{"compound": "MoSe2", "system": "sheet", "method": "r²SCAN", "calculated smallest direct gap [eV]": 1.526}